Computed values

crystal	symmetry	system	functional	calculated energy gap [eV]	experimental value
orpiment (As2S3)	P21/c	-	GW (G0W0 from HSE06)	3.00	band gap = 2.5 eV (monoclinic)
Mg2MnSe3	Imm2	spins up-up-down	hybrid DFT (HSE06)	3.19	-